Computed values

PBEsol predicts that randomly distributed F_Ni substitutional defects in cubic AlNi [Pm-3m, no. 221] (11.8 defects per 100 lattice sites, i.e. 24% of the Ni sublattice) (remark: the lattice partly rebuilt itself on relaxing) has a minimum F–F nearest-neighbor distance of 2.21 angstrom, a smallest separation between any fluorine atom and its nearest nickel neighbour of 2.09 angstrom, a smallest separation between any fluorine atom and its nearest aluminum neighbour of 1.79 angstrom, a minimum Ni–Ni nearest-neighbor distance of 2.45 angstrom, a smallest separation between any nickel atom and its nearest aluminum neighbour of 2.29 angstrom and a minimum Al–Al nearest-neighbor distance of 2.59 angstrom. PBEsol predicts that randomly distributed F_Ir substitutional defects in cubic AlIr [Pm-3m, no. 221] (6.1 defects per 100 lattice sites, i.e. 12% of the Ir sublattice) (remark: many defects may have changed form on relaxing; not fully relaxed) has a minimum F–F nearest-neighbor distance of 2.16 angstrom, a smallest separation between any fluorine atom and its nearest iridium neighbour of 2.27 angstrom, a smallest separation between any fluorine atom and its nearest aluminum neighbour of 1.85 angstrom, a minimum Ir–Ir nearest-neighbor distance of 2.80 angstrom, a smallest separation between any iridium atom and its nearest aluminum neighbour of 2.44 angstrom and a minimum Al–Al nearest-neighbor distance of 2.66 angstrom.